{"formula": "HfCrSn2", "sg": "Immm", "xc": "r2SCAN", "remark": "the magnetic order is undecided", "magnetization M [μ_B/atom]": 0.29}
{"formula": "Sr3VSb3", "sg": "C2/m", "xc": "HSE06", "theoretical band-gap energy [eV]": 0.00}
{"formula": "Zn2CrS4", "sg": "P21/m", "xc": "r2SCAN+rVV10", "remark": "the magnetic order is undecided", "magnetization M [μ_B/atom]": 0.43}
{"formula": "(105) Zn11Sn3Ge4Sb2Te10 surface", "sg": "I-4m2", "xc": "r2SCAN+rVV10", "surface energy σ [J m-2]": 0.66}
{"formula": "CoPdZrO6", "sg": "P312", "xc": "r2SCAN+U", "ρ [g/cm³]": 6.09, "formation energy with respect to competing phases [meV/atom]": 112}
{"formula": "IrPtSnSiSb", "sg": "Pnma", "xc": "r2SCAN+rVV10", "volume [Å³ per atom]": 19.4}
{"formula": "GaGe2As", "sg": "R3m", "xc": "r2SCAN", "volume [Å³ per atom]": 22.9}
{"formula": "SrRu2Si", "sg": "P2_1/m", "xc": "r2SCAN", "volume [Å³ per atom]": 20.0}
{"formula": "Ru6Si", "sg": "Cmcm", "xc": "r2SCAN", "ρ [g/cm³]": 11.06, "formation energy with respect to competing phases [meV/atom]": 143, "cohesive energy of the solid [eV per atom]": 6.11, "total density of states (TDOS) at E_F [per eV per atom]": 0.70}
{"formula": "SrAgAl", "sg": "Pnma", "xc": "r2SCAN", "volume [Å³ per atom]": 24.7}
{"formula": "HfZrCr4", "sg": "F-43m", "case": "double counting: fixed, bands: pbesol, kelvin: 600", "xc": "PBEsol+DMFT at 600 K with a fixed double counting, paramagnetic", "theoretical paramagnetic-phase band gap from dynamical mean-field theory [eV]": 0.0, "mass enhancement m*/m from DFT+DMFT": 1.21, "Sommerfeld coefficient γ per formula unit from DMFT [mJ/(mol K²)]": 9.3, "max. long-lived local moment m_z (DMFT, PM phase) [μ_B]": 0.13, "largest equal-time local moment along one axis in DMFT [μ_B]": 2.03}
{"formula": "La2AgO4", "sg": "P2_1/c", "case": "double counting: following, bands: r2scan, kelvin: 600", "xc": "r2SCAN+DMFT at 600 K", "relative spectral weight of the magnetic ions at the poorer edge of that gap [%]": 0.00}